Simulation summary

HfZr3O8 (space group I-42m) by GGA-PBEsol -> static dielectric constant ε0 51.9
trigonal ZrSSe (space group P3m1) by GGA-PBE (remark: doubtful: the gap is so narrow that the bands may be crossed or inverted) -> computed minimum direct band gap 0.682 eV
rhombohedral SrLa2FeO6 (space group R-3) by GGA-PBEsol -> net spin moment 0.20 μ_B/atom
GaSb by GGA-PBE -> V/N 30.3 Å3/atom